| Crystal | Symmetry | Case | Method | Remark | Result |
|---|---|---|---|---|---|
| Cl_O in amorphous In-Ga-Zn-O (In:Ga:Zn = 1:1:4) | - | former O site (4 × Zn, originally 1.94, 1.99, 2.01, 2.02 Å), EF at CB edge, vs. 1/2 Cl2 and 1/2 O2 | HISS | a learned potential made the glass; not checked against measurements; one site in one model; may include the glass's own relaxation | formation energy (charge +1) 1.14 eV; formation energy (charge -1) 2.49 eV |
| a-In-Ga-Zn-O (In:Ga:Zn = 2:1:3) containing an H_i defect | - | charge state q = -1, hydroxyl with r(O–Zn) = 1.96, 1.98 Å, r(O–In) = 2.39 Å and r(H···O) = 1.88 Å to the next O | r²SCAN | a learned potential made the glass; this method's wavenumbers just missed their lab check | harmonic O-H stretch wavenumber 3410 cm-1; O-H bond length 0.979 Å; Bader charge of H 0.60 e |
| LaNiSi2 | Cmcm | r2SCAN structure, axes c < a < b | r2SCAN + Boltzmann transport with a constant mean free path | this method missed its lab check; so anisotropic that a polycrystal's value can lie far from the mean | apparent carrier density from the size of the mean Hall coefficient at 295 K 3.14 ×10²² cm⁻³; Hall mobility at 295 K per nm of mean free path 1.30 cm²/(V s) |
| bare (111)-oriented rhodium surface | - | surface Rh atom (bonded to 9 Rh, and to N of the adsorbate; 0.3 Å above the adsorbate-free surface's top heavy atom; one of 3 alike) beside intact adsorbed ZrCp(NMe2)3, adsorption density 1.01 nm⁻² | PBEsol ΔSCF on r2SCAN+rVV10 geometries | its lab check passed, but had no case like this | core-level Rh 3d5/2 binding energy (from the Fermi level, calibrated to one measured line) 307.15 eV; core-level Rh 3d5/2 binding-energy shift (relative to the substrate's own line) -0.07 eV |
| interstitial H near the interface of amorphous ZrO2 on amorphous Al2O3 | - | 2.8 Å into the amorphous ZrO2 from interface 1, bonded to 1 O at charge +1, bonded to 2 Zr at charge -1 | HISS | one site in one model; a metastable level in HSE06; the glass itself may hold the carrier; the H stays a proton, with its electrons on the stack's own atoms; its depth differs with its charge; the same calculation in HSE06 missed its lab check | transition level above valence band of amorphous ZrO2 (+1/0) 5.36 eV |
| moly disilicide | I4/mmm | C11b crystal, shear plane (001), shear direction [100], cell otherwise free to relax | r²SCAN | - | volume change (at 1.4% shear strain) 0.0 %; volume change (at 3.5% shear strain) 0.1 %; volume change (at 7% shear strain) 0.3 %; volume change (at 10.5% shear strain) 0.8 %; volume change (at 14% shear strain) 1.4 %; volume change (at 17.5% shear strain) 2.2 % |
| isolated neutral Ni–Mo atom pair | - | lowest-energy state found, with respect to the isolated atoms | scalar-relativistic Hartree-Fock | not checked against measurements | interaction energy (0.6 Å apart) 1015.9 eV; interaction energy (0.7 Å apart) 545.6 eV; interaction energy (0.8 Å apart) 308.2 eV; interaction energy (0.9 Å apart) 182.8 eV; interaction energy (1 Å apart) 112.4 eV; interaction energy (1.1 Å apart) 70.91 eV |
| hexagonal La2O3 | P-3m1 | Bi on La's site, in its lowest form at each charge | r²SCAN | not checked against measurements | lowest principal value of the elastic dipole (positive if it expands the crystal) (charge 0) -0.6 eV; middle principal value of the elastic dipole (positive if it expands the crystal) (charge 0) -0.6 eV; highest principal value of the elastic dipole (positive if it expands the crystal) (charge 0) 0.1 eV |
| single Ru adatom on the W(110) surface whose outermost layer is one-quarter Mg | - | - | RPBE | the same calculation in r2SCAN+rVV10 missed its lab check on metal adatoms; the added element's arrangement is assumed | adsorption energy from the free atom (negative if bound) -6.334 eV |
| surface step BH3* + Br* → BH2* + HBr* on an Mo(110) slab carrying 6.2 preadsorbed Br atoms per nm² | - | slab area 1.12 × 10⁻¹⁴ cm² per cell | r2SCAN+rVV10//rev-vdW-DF2 | not checked against measurements | reaction energy (each species adsorbed separately) 2.06 eV |
| 4H-SiC(0001), with one H on each top Si atom | - | reaction Si-H* + HfCl4 → Si-HfCl3* + HCl (ligand exchange on a hydrogen-ended surface), 0.98 nm² cell | transition-state theory on rev-vdW-DF2//r2SCAN+rVV10 | not checked against measurements; on the hexagonally stacked one of this polytype's two terraces | log10 of the rate of crossing the barrier in s⁻¹ (from the gas at 1 Torr, per free site, 100 °C) -31.9; log10 of the rate of crossing the barrier in s⁻¹ (from the gas at 1 Torr, per free site, 200 °C) -24.9; log10 of the rate of crossing the barrier in s⁻¹ (from the gas at 1 Torr, per free site, 300 °C) -20.3; log10 of the rate of crossing the barrier in s⁻¹ (from the gas at 1 Torr, per free site, 400 °C) -17.1; log10 of the rate constant of crossing the barrier in s⁻¹ (from the adsorbed state, 100 °C) -23.9; log10 of the rate constant of crossing the barrier in s⁻¹ (from the adsorbed state, 200 °C) -16.2 |
| amorphous HfO2/amorphous InGaZn4O7 heterostructure | - | model's 8 Zn atoms bonded to five O in the amorphous InGaZn4O7 in a stack | PBEsol on HSE06 geometries | atoms' shifts narrowly missed their lab check; one small model of the interface | mean initial-state Zn 2p binding-energy shift (relative to the mean line inside the amorphous InGaZn4O7) -0.28 eV; lowest initial-state Zn 2p binding-energy shift (relative to the mean line inside the amorphous InGaZn4O7) -0.58 eV; highest initial-state Zn 2p binding-energy shift (relative to the mean line inside the amorphous InGaZn4O7) 0.05 eV |
| CNTi2 | I4_1/amd | Si-on-C substitution, alloy with an ordered atomic arrangement | r²SCAN | - | Bader charge of Si -1.07 e; magnetic moment of Si 0.0 μB; relaxation volume 11.2 Å³; shortest Si-Ti distance 2.29 Å |
| isolated Cr atom on free-standing monolayer 1H-MoS2 containing a tilt grain boundary of misorientation angle 21.8° made of 5- and 7-membered rings with Mo-Mo homoelemental bonds | - | - | RPBE on r2SCAN+rVV10 geometries | the same calculation in r2SCAN+rVV10 missed its lab check | binding energy (at its deepest site, against the free atom, positive if bound) 2.73 eV; energy relative to the free atom (at the transition state for passing through) -1.99 eV; energy relative to an adatom on the pristine sheet (at its deepest site) -1.90 eV; energy relative to an adatom on the pristine sheet (at the transition state for passing through) -1.16 eV |
| 2H-WSe2 (P63/mmc) with 6.25% of the Se atoms replaced by P (2.0×10²¹ cm⁻³) | - | bulk layered material, neutral dopants in a periodic supercell, r2SCAN+rVV10 lattice constants of the pristine host | r2SCAN+rVV10 | not checked against measurements; rough, as the carriers share unlike valleys | mean linear lattice strain if the cell were freed -0.362 %; lattice strain along c if the cell were freed -1.393 %; lattice strain perpendicular to c if the cell were freed 0.154 %; linear lattice strain per dopant density -1.80 Å³; calculated change in the band gap from the dopants' lattice strain alone -0.068 eV |
| clean, atomically flat CsCl-type IrAl(110) surface | - | 1×1 surface unit cell | r2SCAN + Boltzmann transport | this method missed its lab check on pure metals | diffuseness 1 - p of electron scattering (share of drift momentum lost, 0 if specular) 0.251; added resistivity times thickness per surface of a thick film (averaged over current directions) 10.92 μΩ cm nm; added resistivity times thickness per surface of a thick film (current along [001]) 1.70 μΩ cm nm; added resistivity times thickness per surface of a thick film (current along [1-10]) 19.89 μΩ cm nm; diffuseness 1 - p of electron scattering (share of drift momentum lost, 0 if specular) (before relaxation) 0.264; added resistivity times thickness per surface of a thick film (if it were fully diffuse) 43.45 μΩ cm nm |
| gas-phase dissociative ionization e⁻ + Hthd → (CH3)3CCCHC(O)C(CH3)3 + OH⁺ + 2 e⁻ | - | parent molecule: 2,2,6,6-tetramethyl-3,5-heptanedione (enol) | ωB97M-V//ωB97X-D3(BJ) | - | thermochemical threshold energy at 0 K 18.16 eV |
| gas-phase dissociation GaH2(SMe)⁺ → GaH(SMe) + H⁺ | - | - | ωB97M-V//ωB97X-D3(BJ) | not checked against measurements | dissociation energy at 0 K 7.98 eV |
| gas-phase reaction Si(CH3)3(OCH3) + Si(OH)3(Si(OH)3) → Si(CH3)3(Si(OH)3) + Si(OH)3(OCH3) | - | second reactant: a molecular model of an oxygen vacancy, which is an Si-Si bond; surface modeled: silica | PW6B95-D3(BJ)//ωB97X-D3(BJ) | not checked against measurements | activation enthalpy at 298 K (from separated reactants, singlet path) 124.7 kJ/mol |
| o-Hf0.5Zr0.5O2(100) on a-SiO2 | - | Si atom (bonded to 4 O at 1.58 to 1.62 Å; 5.9 Å into the amorphous SiO2 from the interface) in a stack | HSE06 ΔSCF | atoms' shifts narrowly missed their lab check; one small model of the interface; the alloy is an ordered stand-in; the frozen core made Si's shifts 12% too large in test molecules | core-level Si 2p binding-energy shift (relative to the mean line inside the amorphous SiO2) -0.17 eV |
| an adatom of Li on free-standing monolayer 2H-WS2 | - | - | HSE06 | - | most stable charge with Fermi level in mid gap 1 e; highest stable charge 1 e; lowest stable charge 0.00 e |
| elemental ruthenium | P6_3/mmc | cleavage fracture on (11-20) planes, split where the atomic layer spacing is 1.35 Å | r²SCAN | r2SCAN probably overstates the clean faces' magnetism | traction (at a rigid opening of 0.15 Å) 24.2 GPa; traction (at a rigid opening of 0.3 Å) 37.3 GPa; traction (at a rigid opening of 0.45 Å) 43.4 GPa; traction (at a rigid opening of 0.6 Å) 45.2 GPa; traction (at a rigid opening of 0.8 Å) 43.8 GPa; traction (at a rigid opening of 1.05 Å) 38.8 GPa |
| gas-phase dissociative ionization e⁻ + LaH(OMe)2 → La(OMe)2⁺ + H + 2 e⁻ | - | - | PBE0-D3(BJ)//ωB97X-D3(BJ) | not checked against measurements | thermochemical threshold energy at 0 K 7.46 eV |
| aqueous cleavage of the Si-O bond of Si(OSiH3)2(SiH3)-OSiH3 (a cluster model of silicon's native oxide) by water | - | pure water, 3 explicit water molecules added, via the associative pathway | ωB97M-V/C-PCM//B3LYP-D4 | this method missed its lab check | Gibbs energy barrier at 25 °C (largest rise from the reactants or any minimum reached first) 107.4 kJ/mol; log10 of the Eyring rate per bond in s⁻¹ (25 °C, in pure water) -6.0 |
| Ru on Pd(111) in pseudomorphic registry | - | - | rev-vdW-DF2 | the same calculation in r2SCAN+rVV10 missed its lab check on wetting | energy per atom to add monolayer 1 from the unstrained bulk metal (negative if it wets) 0.90 eV; energy per atom to add monolayer 2 from the unstrained bulk metal -0.25 eV; energy per atom to add monolayer 3 from the unstrained bulk metal -0.03 eV; change in surface energy from the first monolayer, against the bulk metal 2.17 J/m²; binding energy per atom of the first monolayer against free atoms (positive if bound) 6.26 eV; energy per atom to bury the first monolayer under the substrate's top layer -0.57 eV |
| amorphous Al2O3 with 7.2 OH per nm² | - | Mo(CO)6 adsorbed on a full inhibitor layer of acetic acid (bound by AcOH + OH* → C2H3O2* + H2O; 5.4 per nm²), less one molecule per cell,, 1.11 nm² cell | transition-state theory on ωB97M-V//r2SCAN+rVV10 | not checked against measurements; one patch of a glass that a learned potential made; the reference layer relaxed to a lower form; the slab has a lower form; with estimated vibrations | Arrhenius activation energy of molecular desorption (250 °C) 0.68 eV; log10 of the rate constant of molecular desorption in s⁻¹ (150 °C) 8.3; log10 of the rate constant of molecular desorption in s⁻¹ (250 °C) 9.9; log10 of the rate constant of molecular desorption in s⁻¹ (350 °C) 10.9 |
| bare C54-TiSi2(001) | - | F atom (bonded to C; F-C 1.30 Å) of intact adsorbed hexafluorobutadiene, coverage 0.64 per nm² | RPBE ΔSCF on r2SCAN+rVV10 geometries | not checked against measurements; the thin slab distorts; the surface is metastable, as it has a lower form; at best metastable, as a reacted form is lower; a charge-transfer final state, so the main line may lie higher | core-level F 1s binding-energy shift (relative to F bonded to C in gaseous C4F6, 1.31 Å from its heavy neighbour, after adding the adsorbate-free surface's work function) -1.95 eV |
| SrSnO3 crystallized in a perovskite lattice | - | biaxially strained (001) film, ε = +3%, Pnma structure, pseudocubic axes apc ≤ bpc | r2SCAN+rVV10 | not checked against measurements; from finite fields, so perhaps 2-3% low | optical permittivity along a 3.83; optical permittivity along b 3.83; optical permittivity along c 3.66 |
| Si(100)-(2×1), with one OH and one H on each dimer, and every OH on the same side of the row | - | reaction O-H* + InMe3 → O-InMe2* + CH4 (first ligand exchange), 1.18 nm² cell | r2SCAN+rVV10 | - | change in the cell's outward dipole (at the transition state, from the surface before the step) 0.06 e Å; Hirshfeld charge of the reacting O atom (at the transition state) -0.29 e; Hirshfeld charge of the reacting H atom (at the transition state) 0.07 e; Hirshfeld charge of the reacting In atom (at the transition state) 0.55 e; Hirshfeld charge of the reacting C atom (at the transition state) -0.25 e; change in the cell's outward dipole (after the step, with any gaseous product gone, from the surface before the step) 0.17 e Å |
| gaseous MoBr3Cl | - | - | PW6B95-D3(BJ)//ωB97X-D3(BJ) | the singlet is spin-contaminated, so the true gap may be twice this | energy of the singlet relative to the triplet 31.8 kJ/mol |
| gas-phase reaction Zn(NMe2)(OiPr) → Zn(OiPr) + NMe2 | - | - | a collision-limit estimate on r2SCAN-D4//PBE0-D3(BJ) | not checked against measurements | log10 of an upper bound on the high-pressure rate constant in s⁻¹ (200 °C) -9.4; log10 of an upper bound on the high-pressure rate constant in s⁻¹ (300 °C) -4.5; log10 of an upper bound on the high-pressure rate constant in s⁻¹ (400 °C) -1.0 |
| In-Ga-Zn oxide (amorphous, 1:1:2 metal atomic ratio) | - | 13 O atoms (those within 4 Å of the defect) at an O vacancy holding one H (charge +1; as H on metal; the missing O was bonded to 1 In, 1 Ga and 2 Zn; nearest metals Zn at 1.9 Å, Zn at 1.9 Å, In at 2.3 Å, Ga at 2.9 Å and Ga at 3.6 Å) | r²SCAN | not checked against measurements; a learned potential made the glass; without the cell's charged background, about 0.2 eV higher per unit of positive charge | mean initial-state O 1s binding-energy shift (relative to the same atoms without the defect) 0.11 eV |